Computed values

According to r²SCAN, FeSi-type OsSi has a mean linear thermal expansion coefficient at 300 K within the full quasi-harmonic approximation (r2SCAN) of 4.4 ppm/°C and a fraction of the positive contribution to thermal expansion canceled by modes with negative Grüneisen parameters at 300 K (r2SCAN) of 0.00 %.

At the r²SCAN level, LaCuO₂ (P6₃/mmc, No. 194) shows a mean linear thermal expansion coefficient at 300 K within the full quasi-harmonic approximation (r2SCAN) of 3.6 ppm/°C and a fraction of the positive contribution to thermal expansion canceled by modes with negative Grüneisen parameters at 300 K (r2SCAN) of 44 %.

At the r2SCAN+rVV10 level, Cu₄Mn₁₃Al₁₁Te₃₂ (P4̄, No. 81) shows a mean linear thermal expansion coefficient at 300 K within the full quasi-harmonic approximation (r2SCAN) of 5.8 ppm/°C and a fraction of the positive contribution to thermal expansion canceled by modes with negative Grüneisen parameters at 300 K (dispersion-corrected r2SCAN) of 35 %.

At the r²SCAN level, LiN (Pnma, No. 62) shows a mean linear thermal expansion coefficient at 300 K within the full quasi-harmonic approximation (r2SCAN) of 27.6 ppm/°C, a fraction of the positive contribution to thermal expansion canceled by modes with negative Grüneisen parameters at 300 K (r2SCAN) of 0.00 % and a product of the modulus of elasticity E and the squared mean coefficient of linear thermal expansion at 300 K from r²SCAN of 77.0 J/(m³ K²).